Computed values

crystal	case	method	remark	co-adsorption energy of both molecules before reaction (negative if bound) [eV]	ΔE$_r$ from isolated reactants to desorbed products [eV]	ΔE$_{rxn}$ (separated reactants → adsorbed products, before desorption) [eV]	energy change on desorption of both gaseous products [eV]
SiO$_2$(0001) (α-quartz) with a surface hydroxyl density of 9.7 nm⁻² in the form of geminal silanols	etch step (*O)2Si(OH)2 + HF(g) + MeOH(g) → (*O)2SiF(OH) + CH3OH(g) + H2O(g) (HF replacing OH, with MeOH as the proton's relay), 1.44 nm² surface cell	ωB97M-V//r2SCAN+rVV10 with a CCSD(T) cluster correction	not checked against measurements	-0.93	-0.01	-0.91	0.90